Ir(111), with a quarter layer of O in fcc hollows (2×2), Ti atom (bonded to 4 Br, and to O and Ir of the surface) of intact adsorbed TiBr4, coverage 0.98 per nm² | r2SCAN+rVV10 (remark: at best metastable, as a reacted form is lower; a bond of the surface opens) | minimum Ti–Br bond length 2.35 Å | longest Ti-Br bond distance 2.60 Å | adsorbate–substrate bond distance d(Ti–O) 1.71 Å | adsorbate–substrate bond distance d(Ti–Ir) 3.24 Å | vertical distance above the highest heavy atom of the adsorbate-free surface 1.6 Å